[r2SCAN on r2SCAN+rVV10 geometries] normal-density amorphous SiO2 generated by bond switching, reaction Si-O + HCl → Si-Cl + H-O of one molecule with one Si-O bond, scission of a representative 1.61 Å bond, with 4 O around the attacked silicon and 2 Si subtending 146° at the leaving oxygen (remark: barely checked against measurements; the glass is a bond-switching model; probably about 0.2 eV too low, to judge by coupled cluster on molecules; the attacked bond doesn't fully break): energy of the transition state with respect to the separated reactants (free molecule and glass) = 2.08 eV, activation energy relative to the molecule's lowest-energy state next to the bond = 1.11 eV
[HSE06-D3//r2SCAN+rVV10] HCOOH on hydroxyl-covered β-Ga2O3(010), terminal OH density 5.8 nm⁻², bridging OH density 5.8 nm⁻², molecular adsorption, coverage 0.73 nm⁻² (remark: not checked against measurements; partly dissociated, with a bond stretched by over 18%; at best metastable, as a reacted form is lower in r2SCAN+rVV10): adsorption energy E_ads (negative = exothermic) = -1.15 eV
[rev-vdW-DF2] bare wurtzite ZnO(10-10), ordered monolayer of the alcohol C10H5F17O (R-OH → RO* + H*, R = 1H,1H,2H,2H-perfluorodecyl, H* on a surface anion), 2.39 molecules per nm², 2 per cell (remark: this kind of calculation missed its lab check; such tilts were far too large; protons moved, so the layer isn't quite the equation's product): tail tilt ⟨θ⟩ from the surface normal = 54.5 deg
[r2SCAN] amorphous In-Zn oxide (In:Zn = 2:1), O atom (bonded to 4 In; 2.89 Å from the defect) at an O vacancy holding one H (charge +1; as H on metal; the missing O was bonded to 1 In and 2 Zn; nearest metals Zn at 1.9 Å, In at 1.9 Å, Zn at 2.4 Å, In at 3.4 Å and In at 3.5 Å) (remark: not checked against measurements; a learned potential made the glass; without the cell's charged background, about 0.2 eV higher per unit of positive charge; with the core hole its sign may differ): initial-state oxygen 1s core-electron binding energy minus its mean value in the film without defects = 0.41 eV, change in the atom's initial-state O 1s binding energy on introducing the defect = 0.18 eV
[PBEsol ΔSCF on r2SCAN+rVV10 geometries] half-monolayer (2×1) phase of O in triply coordinated sites on W(110), Cl atom (bonded to 3 W of the surface) of reacted MoO2Cl2 (split into ClMoO2 (on W) and Cl (on W)), θ = 0.88 nm⁻² (remark: not checked against measurements; other products may be lower): Cl 2p3/2 BE shift (after adding the work function of the surface without adsorbates, reference: Cl attached to Mo in MoO2Cl2 vapor) = -2.15 eV
[rev-vdW-DF2] solid Re(C9H18N)O3 (C9H18N has SMILES CC1(C)CCCC(C)(C)[N-]1), molecular solid crystallizing in Pnma with 4 formula units in the primitive cell (remark: this method missed its lab check on differences between like compounds): ΔZPVE (solid → vapor) = -2.0 kJ/mol
[RPBE//rev-vdW-DF2] reaction of adsorbed hfac with adsorbed NH3 to give adsorbed Hhfac and adsorbed NH2 on Rh(100), Hhfac: hexafluoroacetylacetone (enol), hfac: hexafluoroacetylacetonate (remark: a lower minimum lies just before the saddle): activation energy Ea (reference: reactants adsorbed separately) = 0.88 eV
[PBEsol on HSE06 geometries] zinc-blende gallium monoarsenide, B-H pair (B(Ga)–H(i)), charge 0, spin 1/2, about C3v symmetry, nucleus: As with 4 Ga at 2.44 to 2.46 Å, 3.74 Å from the atom with the most spin, mean of 3 alike: ⁷⁵As nuclear quadrupole coupling constant = -2.70 MHz, spin density integrated over the atom's Voronoi cell = 0.030 electrons
[r2SCAN on HSE06 geometries] zinc-blende gallium monophosphide, Sn substitutional on P (Sn(P)), charge +1, spin 1, about C3v symmetry, nucleus: Sn with 4 Ga at 2.53 to 2.65 Å, part of the defect and with the most spin (remark: the ground state is unsure): spin density integrated over the atom's Voronoi cell = 0.508 electrons
[DD-RSH-CAM] MgZnO2 (Pmc21), B on O's site, an ordered alloy, on the 2a site with 2 Mg + 2 Zn neighbours at a mean 1.98 Å (remark: a further charge may be stable): highest stable charge state = 5 e, lowest stable net charge = -1 e
[r2SCAN+rVV10] (OH + H)/Si(100)-(2×1) (one pair per dimer, all OH on one side of the row), surface Si atom (bonded to H and 2 Si, and to O of the adsorbate; 1.4 Å below the adsorbate-free surface's top heavy atom) beside reacted SOCl2 (split into Cl2S (with no bond to the surface) and O (on Si)), θ = 0.85 nm⁻² (remark: the surface is metastable, as it has a lower form; other products may be lower): interatomic distance between bonded Si and H atoms = 1.49 angstrom, bonded Si–Si distance = 2.35 angstrom, Si–O bond length to the adsorbate = 1.65 angstrom
[r2SCAN+rVV10] Ge(111), with one H on each top Ge atom, etch step (*Ge)SiI3 + HCl(g) → *GeH + SiI3Cl(g) (HCl breaking the last Si-Ge back bond), 1.25 nm² cell (remark: this method missed its lab check on barriers): forward barrier from the adsorbed state = 2.01 eV, relative TS energy (separated reactants = 0) = 1.78 eV, ΔE‡_rev (adsorbed products → TS) = 2.35 eV, overall energy barrier (largest increase from any state to a subsequent one, including desorption) = 2.01 eV
[r2SCAN] hexagonal tantalum disilicide (P6222, No. 180), interstitial B diffusion (remark: not checked against measurements; by separate channels that join only at a higher energy): Em in the (001) plane (w/o ZPE) = 2.05 eV, ZPE-corrected diffusion barrier in the (001) plane = 2.01 eV
[r2SCAN] NbN (P-6m2), Fe migration by the vacancy mechanism, on N's site, paired with a vacancy of N (remark: not checked against measurements): Eb(solute–vacancy), with Eb > 0 for attraction = 2.05 eV
[harmonic transition-state theory on RPBE//rev-vdW-DF2] the reaction Al(C2H5)3F* → Al(C2H5)2F* + C2H5* on Al/Ru-terminated RuAl(110) (remark: a bond is so stretched that an adsorbate may be little more than its pieces): base-10 logarithm of the forward reaction rate constant in s⁻¹ at 200 °C = 12.7, base-10 logarithm of the forward reaction rate constant in s⁻¹ at 300 °C = 12.7, base-10 logarithm of the forward reaction rate constant in s⁻¹ at 400 °C = 12.7
[optB88-vdW//rev-vdW-DF2] SiH3* on Si-terminated C54-TiSi2(111) with 1.7 preadsorbed C6H6* per nm², lateral cell area: 1.82 nm² (remark: the same calculation in rev-vdW-DF2 missed its lab check on clean surfaces; the clean surface's cell may differ in width): E_ads − E_ads(clean surface), positive if weaker = -0.08 eV
[PBEsol] cubic titanium(III) nitride (Fm-3m, No. 225), densely packed B-step with triangular microfacets on the Ti termination of the (111) surface, unreconstructed single-layer step, (331) vicinal, 6.0 Å terraces, lowest-energy PBEsol edge termination at midway chemical potentials, least-coordinated atom Ti with 3 neighbours, 0.67 excess N atoms per period relative to bulk and terraces (remark: such dipoles came out smaller than the few measured ones): step-induced dipole moment μ per edge repeat (μ > 0 lowers the work function) = 0.439 D
[r2SCAN+rVV10//rev-vdW-DF2] AlF3 adsorbed on the Pt(111) surface (remark: the same calculation in rev-vdW-DF2 missed its lab check on binding energies): adsorption free energy in the harmonic approximation at 200 °C and 10 Pa = -0.21 eV, adsorption free energy in the harmonic approximation at 300 °C and 10 Pa = 0.02 eV, adsorption free energy in the harmonic approximation at 400 °C and 10 Pa = 0.25 eV
[r2SCAN] copper (Fm-3m, No. 225), ordered alloy with Sc substituting for 1 of 16 Cu atoms, neutral Cu15Sc cell of space group Im-3m, uniaxial tension along [110], other stress components relaxed: transverse strain ε_[001] under an applied tensile strain of 1% = -0.9 %, transverse strain ε_[001] under an applied tensile strain of 2.5% = -2.2 %, transverse strain ε_[001] under an applied tensile strain of 3.8% = -3.4 %, transverse strain ε_[001] under an applied tensile strain of 4.4% = -4.1 %, transverse strain ε_[001] under an applied tensile strain of 5% = -4.7 %, transverse strain ε_[001] under an applied tensile strain of 6.2% = -6.1 %
[DD-PBE0 on HSE06 geometries] hafnon (hafnium(IV) silicate), Ni substitutional on Hf (Ni(Hf)), charge -1, spin 3/2, about Cs symmetry, nucleus: Si with 4 O at 1.62 Å, 2.82 Å from the atom with the most spin (remark: the isotropic part lacks core polarization): isotropic hyperfine constant a(²⁹Si) = 5.45 MHz, anisotropic HF interaction constant b for ²⁹Si (defined by A∥ = a + 2b) = 0.53 MHz
[TASK on r2SCAN geometries] F-43m GaSb containing 5.5×10²⁰ cm⁻³ of Sn_Sb defects (3.12% of Sb sites), periodic impurity array (q = 0), undoped r2SCAN+rVV10 latt. params., w/o SOC (remark: the same calculation in HSE06 missed its lab check): calculated doping-induced band gap change between the host-like band edges = -0.026 eV
[PBEsol on HSE06 geometries] alpha-aluminum(III) oxide (R-3c, No. 167), Ni in an interstitial position (Ni(i)), charge +1, spin 1/2, about Ci symmetry, nucleus: Al with 6 O at 1.84 to 1.99 Å, 3.68 Å from the atom with the most spin, mean of 2 alike (remark: the sign means little, as η is near 1): aluminum-27 nuclear quadrupole coupling eQV_zz/h = 2.08 MHz
[DD-PBE0 on HSE06 geometries] baddeleyite-type hafnium(IV) oxide, Ca-S pair (Ca(Hf)–S(O)), charge +1, spin 1/2, on the O site with 3 Hf at a mean 2.08 Å, about C1 symmetry, nucleus: O with 4 Hf at 2.12 to 2.28 Å, 2.82 Å from the atom with the most spin (remark: this charge is never the stable one): isotropic ¹⁷O hyperfine constant A_iso = -4.38 MHz, A_dip(¹⁷O) (A∥ = A_iso + 2A_dip) = -2.03 MHz, electric quadrupole interaction constant eQV_zz/h of O-17 = -0.95 MHz, spin density integrated over the atom's Voronoi cell = 0.012 electrons
[r2SCAN] zinc-blende gallium(III) antimonide (F-43m, No. 216), Na substitutional on Ga (Na(Ga)), q = -2, off-site relaxation to a geometry resembling Na_i + neighboring vacancy: distance r(Na–Sb) to the 3 nearest Sb atoms adjacent to Na or to its site before relaxation = 2.90 angstrom, longitudinal force constant between Na and each of the 3 nearest Sb atoms neighboring it or its starting site = 2.6 eV/Å², distance r(Na–Ga) to the 3 nearest Ga atoms adjacent to Na or to its site before relaxation = 2.90 angstrom, longitudinal force constant between Na and each of the 3 nearest Ga atoms neighboring it or its starting site = 1.5 eV/Å², interatomic distance between Na and the 4th through 6th closest of the antimony atoms adjacent to it or to its unrelaxed position = 3.24 angstrom, Na–Sb stretching force constant for the 4th to 6th nearest Sb among the neighbors of Na and of its initial site = 0.8 eV/Å²